Calculated properties

Crystal; Symmetry; System; Functional; Remark; Result
orthorhombic Sr2LiAgIn4Pb2; Amm2, #38; -; r2SCAN meta-GGA; doubtful: the result may have an error that comes from the set-up or the analysis; mean distance from the Pb site to its first shell of neighbours 2.974 Å
trigonal In2Al2PAs3; P3m1, #156; -; HSE06 hybrid DFT; -; calculated band gap 1.29 eV
tetragonal CuAgHgSnTe4; I-4, #82; +1.5% biaxial strain in the (001) plane; SevenNet-0 (machine-learned potential); -; volume 33.4 Å³/atom
rhombohedral HfTaV2O6; R3, #146; at 10 GPa; DFT (PBEsol); -; "density of states within about 0.2 eV of the Fermi level 0.361 states/eV per atom; spin polarisation near the Fermi level 80.64 %; largest spin moment on one atom 1.915 μB"